Calculated properties

Formula  Space group  Case  Theory  Remark  Result
ZrW2MoN2  P4mm  boron substitutional on nitrogen (next to 1 Mo and 5 W), 25% B  DFT (PBEsol)  -  density of states within about 0.4 eV of the Fermi level 0.655 states/eV per atom
Rh3Zn  I4/mmm  In substituting for Zn, 1 in 8  DFT (PBEsol)  -  density of states within about 0.4 eV of the Fermi level 0.881 states/eV per atom
Sn7Ge2Si7  P2  neutral tin-on-germanium antisite defect, 32-atom cell  DFT (PBEsol)  -  density of states within about 0.4 eV of the Fermi level 0.067 states/eV per atom
W6Mo  Fmmm  tantalum substitutional on molybdenum, 14.3% Ta  r2SCAN meta-GGA  -  density of states within about 0.4 eV of the Fermi level 0.426 states/eV per atom
Mg3Zr2  R-3m  cadmium substitutional on magnesium (next to 9 Mg and 3 Zr), 3.7% Cd  HSE06 hybrid DFT  -  density of states within about 0.4 eV of the Fermi level 0.525 states/eV per atom
Lu5Si3  P63/mcm  -  HSEsol  -  density of states within about 0.4 eV of the Fermi level 0.382 states/eV per atom
Mn2In3  P4/m  -  AM05  not the ground state  density of states within about 0.4 eV of the Fermi level 0.673 states/eV per atom; spin polarisation near the Fermi level -34.46 %; largest spin moment on one atom 3.663 μB
TaNiGa  P31m  Sn substituting for Ga, 1 in 9  DFT (PBEsol)  -  density of states within about 0.4 eV of the Fermi level 0.618 states/eV per atom
La6SbBi5  C2/m  Sn substituting for Bi (site 1 of 3), 1 in 15  HSEsol  -  density of states within about 0.4 eV of the Fermi level 0.208 states/eV per atom
RhCuAl2  Fm-3m  tin substitutional on aluminum, 1 in 16  MS-B86bl  -  density of states within about 0.4 eV of the Fermi level 0.362 states/eV per atom
ScTiCu4Al2  Fddd  -  DFT (PBEsol)  -  density of states within about 0.4 eV of the Fermi level 0.332 states/eV per atom
La2Sc2Bi2P  I4/mmm  -  optPBE-vdW  -  density of states within about 0.4 eV of the Fermi level 0.964 states/eV per atom